Zr6AlSn [P4/mmm]
functional: optB88-vdW
density of states within about 0.2 eV of the Fermi level: 0.919 states/eV per atom

InGaPSb [P2₁/m], lattice parameters set to InAlPSb values
functional: DFT-r2SCAN
density of states within about 0.2 eV of the Fermi level: 0.328 states/eV per atom

TiAg [Pmma], +2.4% biaxial strain in the (010) plane, other dimensions held
functional: LDA+SOC
density of states within about 0.2 eV of the Fermi level: 1.470 states/eV per atom
largest spin moment on one atom: 0.441 μB
largest orbital moment on one atom, in size: 0.006 μB

intermetallic AlW₄ [I4/m]
functional: DFT-r2SCAN
density of states within about 0.2 eV of the Fermi level: 0.442 states/eV per atom

GdSnN [P4/nmm], at 0.5 GPa
functional: HSEsol
density of states within about 0.2 eV of the Fermi level: 0.365 states/eV per atom
spin polarisation near the Fermi level: 34.94 %
largest spin moment on one atom: 6.917 μB

titanium gallium antimonide TiGaSb [P4/nmm]
functional: OFR2
density of states within about 0.2 eV of the Fermi level: 0.839 states/eV per atom

La2RuAgC [P4/mmm]
functional: vdW-DF2
density of states within about 0.2 eV of the Fermi level: 0.589 states/eV per atom
shear modulus (Hill average): 31.52 GPa
Young's modulus (Hill average): 83.62 GPa
elastic constant C11: 136.0 GPa
elastic constant C12: 36.75 GPa
elastic constant C13: 36.61 GPa

intermetallic TaGa [Cmcm]
functional: DFT-r2SCAN
density of states within about 0.2 eV of the Fermi level: 0.214 states/eV per atom
mean Fermi velocity: 5.086 10⁵ m/s
Drude plasma energy (mean over directions): 3.400 eV
resistivity times mean free path, ρλ (mean over directions): 26.95 10⁻¹⁶ Ω m²

Zr2CSb [P63/mmc]
functional: rev-vdW-DF2
density of states within about 0.2 eV of the Fermi level: 0.516 states/eV per atom

rubidium sodium zinc fluoride RbNaZnF₆ [P312], lattice parameters set to RbNaHgF₆ values
functional: DFT-PBEsol
remark: doubtful: two programs disagree under PBEsol
density of states within about 0.2 eV of the Fermi level: 1.935 states/eV per atom

BaGeSb [P-6m2], on the lattice of BaGeAs
functional: PBEsol+D3(BJ)
density of states within about 0.2 eV of the Fermi level: 0.543 states/eV per atom

intermetallic PtNi₃ [R-3m]
functional: DFT-r2SCAN
density of states within about 0.2 eV of the Fermi level: 0.916 states/eV per atom
mean Fermi velocity: 3.728 10⁵ m/s
spin polarisation near the Fermi level: -65.98 %
largest spin moment on one atom: 0.896 μB